DFT results

[B2GP-PLYP-D3(BJ)//ωB97X-D3(BJ)] gas-phase dissociative ionization e⁻ + Ir(allyl)(CO)3 → Ir(allyl)(CO)2 + CO⁺ + 2 e⁻ (remark: not checked against measurements): E_th (thermochemical, 0 K) = 14.94 eV
[LAK on r2SCAN geometries] a-In-Zn-O (cation ratio In:Zn = 1:1), O atom (bonded to 1 In and 2 Zn; to 2 In and 3 Zn without the defect; 1.60 Å from the defect) at interstitial H (charge -1; as a hydroxyl; nearest metals Zn at 2.3 Å, In at 2.5 Å, In at 2.6 Å, In at 2.8 Å and In at 2.8 Å) (remark: such values missed their lab check; a learned potential made the glass; metals trap two of the electrons, and in HSE06 such forms are almost never as stable as charge +1; includes a lasting rearrangement of the glass; the sign means little, as η is near 1): electric quadrupole coupling constant C_Q of the O-17 nucleus = -4.03 MHz
[HSE06 on r2SCAN geometries] amorphous In-Ga-Zn oxide (In:Ga:Zn = 3:1:1), In atom (bonded to 5 O; 2.63 Å from the defect) at interstitial H (charge +1; as a hydroxyl; nearest metals In at 2.6 Å, In at 2.7 Å, Zn at 2.9 Å, In at 2.9 Å and In at 3.1 Å) (remark: such values missed their lab check, which had only other elements; a learned potential made the glass; the sign means little, as η is near 1): ¹¹⁵In C_Q = 223 MHz
[transition-state theory on r2SCAN+rVV10] a-SiO2 (4.1 OH/nm²), bis(ethylcyclopentadienyl)ruthenium adsorbed on a full inhibitor layer of butylphosphonic acid (bound by BuPO3H2 + OH* → PC4H10O3* + H2O; 3.4 per nm²), less one molecule per cell,, 1.45 nm² cell (remark: not checked against measurements; one patch of a glass that a learned potential made; the slab has a lower form; with estimated vibrations): base-10 logarithm of the Arrhenius A factor for non-dissociative desorption in s⁻¹ at 250 °C = 18.2
[DD-PBE0 on HSE06 geometries] beta-Ga2O3, vacant Ga site complexed with N incorporated on the O sublattice, charge +3, spin 1/2, on the Ga site with 4 O at a mean 1.84 Å and the O site with 3 Ga at a mean 1.91 Å, about Cs symmetry, nucleus: N with 3 O at 1.32 to 1.33 Å, part of the defect and with the most spin: ¹⁴N isotropic hyperfine coupling constant = 124 MHz, dipolar hyperfine coupling T of ¹⁴N (A∥ = A_iso + 2T) = 31.7 MHz, quadrupolar coupling constant C_Q for nitrogen-14 = -5.29 MHz, spin density integrated over the atom's Voronoi cell = 0.495 electrons
[PBE0-D3(BJ)] gaseous [CdI2]2: magnitude of the dipole moment = 0.03 D, highest occupied molecular orbital eigenvalue, ε_HOMO = -7.51 eV, calculated E_gap (HOMO-LUMO) = 5.08 eV, zero-point energy (ZPE) = 7.0 kJ mol⁻¹, standard molar entropy at 298 K = 497 J/(mol K), harmonic frequency of the strongest IR band = 217 cm⁻¹
[transition-state theory on rev-vdW-DF2//r2SCAN+rVV10 (no better than guessing on published processes)] bare W(110) versus amorphous SiO2 with 4.1 OH per nm², initial uptake of trimethylaluminium after the inhibitor aniline (100 Pa; a full layer wherever it stays), precursor at 10 Pa (remark: this method missed its lab check on sticking probabilities; first steps on ideal surfaces, not a film's selectivity; one patch of a glass that a learned potential made; the limits are for a further step that takes 1 s or no time; the slab has a lower form; this approach missed its lab check on selectivity; uptake on W(110) is rough): lower limit of the common logarithm of the W(110)-to-SiO2 uptake-rate ratio at 150 °C = -1.6, lower limit of the common logarithm of the W(110)-to-SiO2 uptake-rate ratio at 250 °C = -5.0, lower limit of the common logarithm of the W(110)-to-SiO2 uptake-rate ratio at 350 °C = -7.3, upper estimate of log10 of the uptake rate on W(110) relative to SiO2 at 150 °C = 0.0, upper estimate of log10 of the uptake rate on W(110) relative to SiO2 at 250 °C = 0.0, upper estimate of log10 of the uptake rate on W(110) relative to SiO2 at 350 °C = 0.0
[ωB97M-V/SMD//B3LYP-D4] the aqueous cleavage of the Si-O bond of Si(OH)2F-OSi(OH)3 (a cluster model of SiO2) by HF with H3O⁺, 3 further explicit waters, etchant at 1 mol/L, its parts already together, associative path (remark: this method missed its lab check): electronic energy of the product complex relative to the isolated reactants = -64.7 kJ mol⁻¹
[r2SCAN+rVV10] noncentrosymmetric orthorhombic Pca2₁ polymorph of Hf0.5Zr0.5O2, (001) film at +2% biaxial strain, one quasi-random Hf16Zr16O64 cell, uniform polarization reversal through the tetragonal structure (remark: not checked against measurements; the tetragonal structure is no minimum here, so the path may pass by others): ΔE_sw (switching barrier) = 61.0 meV per formula unit, spontaneous polarization P_s (half the switched charge along c) = 46.0 μC/cm2
[HSE06 ΔSCF on r2SCAN+rVV10 geometries] clean MgO(100), C atom (bonded to 3 H and N; one of 4 alike) of intact adsorbed Zr(NEtMe)4, coverage 0.71 per nm² (remark: its lab check passed, but had no case like this): C 1s XPS binding energy referred to the vacuum level of the surface before adsorption and calibrated to a single measured peak = 289.95 eV
[r2SCAN+rVV10//rev-vdW-DF2] reaction cyclo[CH2CH2CHCHCH]* → CpH* + H* on Si-terminated TiSi(210) (axes b < c < a) (remark: not checked against measurements): ΔE_rxn (species adsorbed separately) = 0.21 eV
[r2SCAN ΔSCF on r2SCAN+rVV10 geometries] a-InGaZnO4 (6.9 OH/nm²), C atom (in C6H15O3Si; bonded to 2 H, O and C; C-O 1.44 Å, C-C 1.51 Å; one of 2 alike) of the adsorbed product of the step O-H* + Si(OEt)4 → O-Si(OEt)3* + EtOH, coverage 0.86 per nm² (remark: not checked against measurements; one small patch, and a learned potential made the glass; the surface is metastable, as it has a lower form; the product may have lower forms): core-level C 1s binding-energy shift (relative to C bonded to 2 H, O and C in gaseous Si(OEt)4) = -0.47 eV, initial-state part of the C 1s shift (relative to C bonded to 2 H, O and C in gaseous Si(OEt)4) = 0.37 eV, final-state (screening) part of the C 1s shift (relative to C bonded to 2 H, O and C in gaseous Si(OEt)4) = -0.84 eV
[PBE0-D3(BJ) on r2SCAN+rVV10 geometries] porous organosilicate glass (SiCOH) with two methyl groups to three Si (modelled as Si27C18O45H54), one CO molecule, at one cell's lowest site, centred 3.28 Å from the nearest atom of the undisturbed glass, closest contact C to H 3.03 Å (remark: not checked against measurements; the glass is a bond-switching model): incorporation energy E_inc (free-gas reference, negative means bound) = -0.25 eV
[optB88-vdW//rev-vdW-DF2] scission of CH3NC* into CH2NC* and H* on Si-terminated MnP-type RhSi(011) (cell axes ordered b < a < c) (remark: the same calculation in rev-vdW-DF2 missed its lab check): intrinsic activation energy of the surface step, from the adsorbed reactant = 1.25 eV
[HSE06 (relaxed in HSE06)] interstitial fluorine in amorphous gallium zinc oxide (Ga:Zn = 1:1), at a site where it rests at charge -1 as a fluoride ion, with F bonded to Zn at 1.95 Å, Zn at 1.97 Å, Zn at 2.43 Å, Fermi level at the conduction band minimum, against ½F2 (remark: a learned potential made the glass; not checked against measurements; one site in one model): energy of formation for charge state -1 = -3.76 eV
[r2SCAN meta-GGA] diamond cubic Si (Fd-3m), substitutional H atom (remark: may be far off, from a poor partition): net atomic charge of H from Bader analysis, defect charge state +1 = -0.70 e, net atomic charge of H from Bader analysis, defect charge state 0 = -0.69 e, net atomic charge of H from Bader analysis, defect charge state -1 = -0.57 e
[r2SCAN meta-GGA] amorphous In-Ga-Zn oxide (In:Ga:Zn = 1:1:2), Zn atom (bonded to 4 O at 1.88 to 2.17 Å), defect-free, quenched sample 3 (remark: such values missed their lab check; a learned potential made the glass): nuclear quadrupole coupling constant C_Q of ⁶⁷Zn = 30.7 MHz, quadrupole asymmetry parameter η = 0.27
[PBE0-D3(BJ)/SMD//B3LYP-D4] Si-N bond-breaking reaction in wet etching of silicon nitride by aqueous F⁻ (cluster model Si(OH)3-NH2), 4 further explicit waters, etchant at 1 mol/L, an alternative to the lowest path found, associative path (remark: this method missed its lab check; ωB97M-V's Si-N barriers are far below those from measured etch rates): maximum Gibbs energy rise from the reactants or any minimum to a later transition state at 25 °C = 46.6 kJ mol⁻¹
[r2SCAN+rVV10] hydroxylated monoclinic ZrO2(001), with 7.5 bridging OH per nm², reaction O-H* + O-HfCl3* → (O)2HfCl2* + HCl (later ligand exchange; following O-H* + HfCl4 → O-HfCl3* + HCl; the grafted Hf is bonded to two O and one OH of the surface), 1.07 nm² cell (remark: this method missed its lab check on barriers; a lower path may exist; the saddle may be that of another motion): forward reaction barrier, E_a,fwd = 1.99 eV, activation energy of the reverse reaction starting from the adsorbed products = 0.14 eV, max(E_j − E_i) over all states i and later states j of the reaction path, including the desorbed state = 2.34 eV
[transition-state theory with Eckart tunneling on r2SCAN-D4//ωB97X-D3(BJ)] gas-phase abstraction Ir(EtCp)(cod) + OH → Ir(cyclo[CH2CH2CHCHCH2CHCHCH])(EtCp) + H2O, cod: 1,5-cyclooctadiene (remark: not checked against measurements; overstated, as the saddle lies below the reactants): log10 k_HPL at 100 °C (k in cm³/molecule/s) = -9.3, log10 k_HPL at 200 °C (k in cm³/molecule/s) = -9.4, log10 k_HPL at 300 °C (k in cm³/molecule/s) = -9.7, log10 k_HPL at 400 °C (k in cm³/molecule/s) = -10.1
[r2SCAN+rVV10 on rescaled r2SCAN geometries] W (Pm-3n), O interstitial, most stable site, O next to 5 W, O taken from O2 gas (remark: the same calculation in r2SCAN missed its lab check on heats of solution): heat of solution without zero-point correction = -0.48 eV, energy of solution corrected for zero-point vibrations using r2SCAN frequencies = -0.42 eV
[RPBE] theta-CuAl2, Ta incorporated on the Al sublattice (remark: not checked against measurements): relaxation volume = -0.2 Å3, dE_f/dε for biaxial strain in the (001) plane, tension positive = 0 meV/%, formation energy change per unit tensile strain under [100] uniaxial stress = 0 meV/%
[DFT-LDA] tetragonal (P42/nmc) Hf0.5Zr0.5O2 with P on 12.5% of the cation sites and compensating vacancies on 3.12% of the cation sites, stress-free, one quasi-random Zr14Hf13P4O64 cell (remark: the same calculation in r2SCAN+rVV10 missed its lab check; the tetragonal cell is distorted, and is tetragonal only on average): orientationally averaged static dielectric constant, clamped cell = 29.7, smallest eigenvalue of the static ε_r tensor at zero strain change = 20.7, intermediate principal value of the clamped static dielectric tensor = 28.6, largest principal static ε_r at constant strain = 40.0
[r2SCAN+rVV10] polar orthorhombic ZrO2 (space group 29) with cation-site Nd at 12.5% and compensating O vacancies on 3.12% of the O sublattice, stress-free, one quasi-random Zr28Nd4O62 cell, single domain, axis 1 the long one and 3 along the polarization as counted from fluorite (remark: not checked against measurements; the polar phase is strongly distorted): stress-form piezoelectric constant (e33) = 0.02 C/m², stress-form piezoelectric constant (e31) = 0.13 C/m², stress-form piezoelectric constant (e32) = -0.57 C/m², stress-form piezoelectric constant (e15) = 0.24 C/m², stress-form piezoelectric constant (e24) = 0.87 C/m²
[LAK + Boltzmann transport with a constant mean free path] BaMg2Pb2 (P4/nmm), r2SCAN structure (remark: the same calculation in r2SCAN missed its lab check; the mean Hall coefficient's sign depends on the scattering that is assumed; so anisotropic that a polycrystal's value can lie far from the mean): initial slope dρ_H/dB of the ordinary Hall resistivity for B ∥ a at 295 K (negative if electron-like) = 10.2 ×10⁻¹⁰ m³/C, low-field ordinary Hall coefficient R_H at 295 K for B ∥ c = 3.63 ×10⁻¹⁰ m³/C, orientation-averaged normal Hall coefficient at 295 K (low field, negative for n-type conduction) = 8.01 ×10⁻¹⁰ m³/C
[TASK] O vacancy with added H near the amorphous HfO2/amorphous InGa3Zn2O8 interface, 0.7 Å into the amorphous InGa3Zn2O8 from interface 2 (remark: one site in one model; the glass itself may hold the carrier; the passivant doesn't stay bonded at the defect; a nearby site is lower; a lower state of another sort isn't counted; includes a wider rearrangement of the stack; its depth differs with its charge; the same calculation in HSE06 missed its lab check): trap energy E_T − E_V for the +3/+1 transition, with respect to the a-InGa3Zn2O8 valence band = 2.22 eV
[r2SCAN+rVV10] amorphous Si3N4 surface with 4.3 NH2 nm⁻² and 4.3 NH nm⁻², reaction C11H19O2* + H* → Hthd at a full inhibitor layer of 2,2,6,6-tetramethyl-3,5-heptanedione (enol) (bound by Hthd + NH2* → C11H19O2* + NH3; 1.7 per nm²), 1.16 nm² cell (remark: this method missed its lab check on layers' densities and losses; its edge-sharing tetrahedra may be unusually reactive; one patch of a glass that a learned potential made; the slab has a lower form): energy of reaction to the separated products = 3.96 eV
[rev-vdW-DF2] bare monoclinic HfO2(-111), ordered monolayer of the thiol C6H6S (R-SH → RS* + H*, R = phenyl, H* on a surface anion), 2.29 molecules per nm², 1 per cell (remark: this kind of calculation missed its lab check; such tilts were far too large): chain tilt θ_t away from the perpendicular to the surface = 59 °
[HSE06 on r2SCAN geometries] amorphous In-Ga-Zn oxide (In:Ga:Zn = 1:3:2), In atom (bonded to 5 O; 3.26 Å from the defect) at interstitial H (charge -1; as H on metal; nearest metals In at 1.7 Å, Zn at 1.9 Å, Ga at 2.3 Å, Ga at 2.9 Å and In at 3.3 Å) (remark: such values missed their lab check, which had only other elements; a learned potential made the glass; usually not the lowest form at this charge): ¹¹⁵In C_Q = 162 MHz
[PBE0-D3(BJ)/SMD//B3LYP-D4 with no outer waters and a literature proton hydration energy] [SrCl(H2O)7]⁺ = [SrCl(OH)(H2O)5] + H2O + H⁺ (aqueous) (remark: the same calculation in ωB97M-V/SMD missed its lab check; the method's mean absolute error on like measurements is 4.1 log units): pKa (25 °C) = 17.0
[GGA-PBEsol] H in an interstitial site at the commensurate IrAl(110)/TaN(0001) interface, TaN in the WC-type structure with Ta termination, one solute atom per 1.14 nm², matched at 9:16 surface cells, rotated by 5.9°, TaN strained by -0.4% and -4.2% (remark: not checked against measurements; an idealized interface, with no sites tried inside the TaN): E_seg at the most stable site, relative to a bulk IrAl interstitial site (negative = bound) = -1.51 eV
[optB88-vdW//rev-vdW-DF2] H2O2 + Cl → OOH + HCl reaction with all species adsorbed on Rh(111) (remark: the same calculation in rev-vdW-DF2 missed its lab check; only an estimate, as no saddle converged; the top lies below the separated reactants or products): energy barrier measured from the isolated adsorbed reactants = 1.13 eV